formula  symmetry  functional  field gradient Vzz (K) [×10²¹ V/m²]  field gradient's asymmetry (K)  quadrupole coupling size (K) [MHz]  highest NQR line (K) [MHz]  field gradient Vzz (Ba) [×10²¹ V/m²]  field gradient's asymmetry (Ba)
monoclinic KBa$_2$ReO$_6$  P2$_1$/c  DFT-r2SCAN  0.87  0.67  1.27  0.683  -7.04  0.08